Q: What does r2SCAN give for a cadmium-for-aluminum substitution in ordered Ga₀.₁₂₅Al₀.₈₇₅N [Cm] (an ordered alloy, on the 2a site with 4 N neighbours at a mean 1.90 Å)?
A: The Q_Bader(Cd), q = -1 is 0.96 e.

Q: What does r2SCAN give for Cd on Si's site in 4H-SiC [P63mc] (on the 2b site with 4 C neighbours at a mean 1.89 Å)?
A: The Q_Bader(Cd), q = 0 is 0.78 e, the Q_Bader(Cd), q = -1 is 0.75 e and the Q_Bader(Cd), q = -2 is 0.73 e.